DFT results

Formula  Symmetry  System  Functional  Remark  Result  experiment
Sc2Co3In  P63/mmc  -  DFT (LDA)  -  N(E) within ~0.4 eV of EF 1.238 states/eV per atom; spin polarization P close to the Fermi level -39.87 %; largest local magnetic moment (spin contribution) 0.934 μB  -
GeH3Br  Cmc2_1, orthorhombic  -  PBEsol+D3(BJ)  -  mean atomic volume 15 A^3/atom  -
Nb2TiTa2C5  R3m  at 2 GPa  DFT (r2SCAN)  -  mean atomic volume 11 A^3/atom  -
RbAsS3  Immm, orthorhombic  -  hybrid DFT (HSE06)  -  theoretical density 2.730 g/cm3; average nearest-neighbor distance 2.433 Å; a 7.215 Å; lattice parameter b 8.910 Å; c-axis lattice parameter 9.710 Å; average Rb-site bond length (18 nearest neighbors) 4.016 Å  -
V6MnCo  Cmmm, orthorhombic  -0.75% biaxial strain in the (010) plane  DFT (r2SCAN)  -  mean atomic volume 12 A^3/atom  -
BaSr3La2O6  C2  -  vdW-DF-cx  -  N(E) within ~0.4 eV of EF 0.250 states/eV per atom  -
HfFeBC  P4/nmm, tetragonal  +4.5% biaxial strain in the (001) plane  DFT (PBEsol)  not the ground state  magnetic moment 0.3 μB/atom  -
C18H10Cl2O2S2  P-1, triclinic  -0.75% uniaxial strain along [100]  HSE06+D3  -  longest center-to-vertex distance in the O coordination polyhedron 1.224 Å; average transverse strain 0.306 %  -
Sr3PbSn2O9  P-3m1  -  SCAN  -  E_f -2.3 eV per atom  -
MgZnSSe  R3m, rhombohedral  -  hybrid DFT (HSE06)  -  calculated energy band gap 2.7 eV  -
CoBi2O6  P-31m, trigonal  -  LAK  -  N(E) within ~0.2 eV of EF 0.279 states/eV per atom; spin polarization P close to the Fermi level -94.06 %; largest local magnetic moment (spin contribution) 2.764 μB  -
In3Y4BN8  P3m1, trigonal  on the lattice of Ga3Y4BN8  r2SCAN-L  -  calculated energy band gap 0.5 eV  -
CdSiN2  I-42d, tetragonal  +2.4% biaxial strain in the (001) plane, other dimensions held  DFT (PBEsol)  -  calculated minimum direct band gap 2.047 eV  -
La4SiGeBr4  P2/m  +3.6% shear strain between [100] and [010]  r2SCAN+D3(BJ)  doubtful  hole conductivity effective mass (directional harmonic mean) 0.893 m_0  -
Pb4SnS2Se3  R-3m, rhombohedral  +2% biaxial strain in the (0001) plane  DFT (r2SCAN)  -  strain energy Es 5.197 meV/atom; average of the two in-plane principal stresses (tension taken as positive) 1.499 GPa  -
LTO lanthanum copper oxide  -  -1.5% biaxial strain in the (001) plane  PBEsol+DMFT  -  calculated energy band gap 1.3 eV  -
Li2CdIn  F-43m, cubic  -  DFT (r2SCAN)  -  mean atomic volume 19 A^3/atom  -
2H-copper aluminum dioxide  -  +1.6% uniaxial strain along [11-20]  DD-r2SCANH  -  calculated minimum direct band gap 4.299 eV  -
Ba5AgZn4  P4/mmm  -  PET-MAD-S 1.6 (machine-learned potential)  -  E_f -0.2 eV per atom  -
Ru4CoAu4  I4/mmm, tetragonal  -3.6% biaxial strain in the (100) plane  hybrid DFT (HSE06)  -  calculated energy band gap 0.0 eV  -
Ba2CuAuAs2  C2/m, monoclinic  +0.75% shear strain between [010] and [100]  MACE-MPA-0 (machine-learned potential)  -  strain energy Es 0.144 meV/atom; shear stress 0.228 GPa  -
NiAs-type VS  P63/mmc  at 5 GPa  DFT (r2SCAN)  -  a 3.140 Å; c-axis lattice parameter 6.035 Å; theoretical density 5.349 g/cm3; average nearest-neighbor distance 2.359 Å; shortest S–neighbor distance in the first coordination shell 2.359 Å; longest center-to-vertex distance in the S coordination polyhedron 2.359 Å  VS (hexagonal, P63/mmc) at ambient pressure: a = 3.34, c = 5.79 Å, density = 4.89 g/cm³ (theoretical density)
SrCaPb2S4  Imma  -  MACE-MPA-0 (machine-learned potential)  -  B0 51 GPa  -
1T-nickel ditelluride  P-3m1, trigonal  -  rVV10  -  N(E) within ~0.2 eV of EF 0.580 states/eV per atom; average Fermi velocity 5.378 10⁵ m/s; energy per atom referenced to the R-3m structure -47.03 meV/atom  -